Calculated properties

When Ti2VPd in #123 is calculated with DFT-PBEsol, the density is 7.11 g/cm³, the energy relative to the most stable decomposition products is 10 meV per atom and the total density of states (TDOS) at EF is 0.85 per eV per atom. When Y2O2(O2) in #12 is calculated with DFT-r2SCAN, the density is 5.20 g/cm³, the energy relative to the most stable decomposition products is 1 meV per atom and the atomization energy per atom is 6.50 eV/atom. When Zr3SnO8 in #42 is calculated with r2SCAN+rVV10, the density is 6.37 g/cm³, the energy relative to the most stable decomposition products is 44 meV per atom and the atomization energy per atom is 6.98 eV/atom. When Ga2SbSe4 in #126 is calculated with r2SCAN+rVV10, the density is 5.21 g/cm³, the energy relative to the most stable decomposition products is -6 meV per atom and the atomization energy per atom is 3.38 eV/atom. When Ca2Pd2Ag in Immm is calculated with DFT-r2SCAN, the density is 6.11 g/cm³, the energy relative to the most stable decomposition products is -36 meV per atom, the atomization energy per atom is 3.66 eV/atom and the total density of states (TDOS) at EF is 0.30 per eV per atom. When Y4Ga2O in #11 is calculated with DFT-r2SCAN, the density is 4.97 g/cm³, the energy relative to the most stable decomposition products is 60 meV per atom, the atomization energy per atom is 4.90 eV/atom and the total density of states (TDOS) at EF is 0.33 per eV per atom. We ran r2SCAN+rVV10 on MgSbF5 in #15 and found that its density is 4.13 g/cm³, its energy relative to the most stable decomposition products is 72 meV per atom and its atomization energy per atom is 4.31 eV/atom. We ran DFT-r2SCAN on ScHf2N3 in #12 and found that its density is 10.71 g/cm³, its energy relative to the most stable decomposition products is 0 meV per atom, its atomization energy per atom is 7.27 eV/atom and its total density of states (TDOS) at EF is 0.23 per eV per atom. When BaCaMgP2 in #36 is calculated with DFT-r2SCAN, the density is 3.30 g/cm³, the energy relative to the most stable decomposition products is -26 meV per atom and the atomization energy per atom is 3.79 eV/atom. We ran r2SCAN+rVV10 on NaAlPH in #186 and found that its density is 1.99 g/cm³, its energy relative to the most stable decomposition products is -66 meV per atom and its atomization energy per atom is 3.27 eV/atom. We ran r2SCAN+rVV10 on CaRhBi in #62 and found that its density is 8.55 g/cm³, its energy relative to the most stable decomposition products is 24 meV per atom, its atomization energy per atom is 4.18 eV/atom and its total density of states (TDOS) at EF is 0.50 per eV per atom. We ran DFT-r2SCAN on Li4Ca3P4 in #71 and found that its density is 2.31 g/cm³, its energy relative to the most stable decomposition products is -1 meV per atom and its atomization energy per atom is 3.47 eV/atom. We ran r2SCAN+rVV10 on Ba2Cu6P3 in P-6m2 and found that its density is 6.32 g/cm³, its energy relative to the most stable decomposition products is 76 meV per atom, its atomization energy per atom is 4.11 eV/atom and its total density of states (TDOS) at EF is 0.25 per eV per atom. When Ir2ZrSi in #62 is calculated with DFT-r2SCAN, the density is 13.45 g/cm³, the energy relative to the most stable decomposition products is 45 meV per atom, the atomization energy per atom is 7.13 eV/atom and the total density of states (TDOS) at EF is 0.54 per eV per atom. We ran r2SCAN+U+rVV10 on Li3Mn2Cl8 in P2/c and found that its density is 2.61 g/cm³ and its energy relative to the most stable decomposition products is 21 meV per atom. When CsBiMo2O8 in Pccm is calculated with DFT-r2SCAN, the density is 5.44 g/cm³, the energy relative to the most stable decomposition products is -17 meV per atom and the atomization energy per atom is 5.14 eV/atom. When Co3Ni5 in P2/m is calculated with DFT-r2SCAN, the density is 9.22 g/cm³, the energy relative to the most stable decomposition products is 17 meV per atom, the atomization energy per atom is 4.68 eV/atom and the total density of states (TDOS) at EF is 0.89 per eV per atom. When SrSeO4 in #60 is calculated with DFT-r2SCAN, the density is 4.58 g/cm³, the energy relative to the most stable decomposition products is 231 meV per atom and the atomization energy per atom is 4.22 eV/atom. Experimentally, SrSeO4 (orthorhombic) has a density of 4.23 g/cm³. We ran r2SCAN+U on CoMn2O4 in #141 and found that its density is 5.07 g/cm³ and its energy relative to the most stable decomposition products is -28 meV per atom. We ran DFT-r2SCAN on In3SnO6 in #148 (NM calculation) and found that its density is 6.88 g/cm³, its atomization energy per atom is 4.45 eV/atom and its total density of states (TDOS) at EF is 0.087 per eV per atom. We ran DFT-r2SCAN on BaPtSn2 in #63 and found that its density is 8.57 g/cm³, its energy relative to the most stable decomposition products is 0 meV per atom, its atomization energy per atom is 4.35 eV/atom and its total density of states (TDOS) at EF is 0.37 per eV per atom. When URuSb2 in #129 is calculated with DFT-r2SCAN, the density is 10.56 g/cm³, the energy relative to the most stable decomposition products is -10 meV per atom, the atomization energy per atom is 4.73 eV/atom and the total density of states (TDOS) at EF is 0.68 per eV per atom. When BaMn2As2 in #164 is calculated with DFT-r2SCAN, the density is 5.26 g/cm³, the energy relative to the most stable decomposition products is 80 meV per atom and the atomization energy per atom is 3.76 eV/atom. When Ag5Al6 in #12 is calculated with DFT-r2SCAN, the density is 6.44 g/cm³, the energy relative to the most stable decomposition products is 28 meV per atom, the atomization energy per atom is 3.27 eV/atom and the total density of states (TDOS) at EF is 0.29 per eV per atom.